Computed values

Calculations on a tellurium vacancy defect (Vac_Te) in Hg2MgTe3 (#9) (4a site (0.37, 0.08, 0.13), most favorable growth conditions for the defect) with r2SCAN+rVV10 with HSE06 band edges (remark: further charges may be stable) yield a formation energy in the +2 charge state with the Fermi level at the valence band maximum of 0.45 eV and a formation energy in the 0 charge state with the Fermi level at the valence band maximum of 1.38 eV.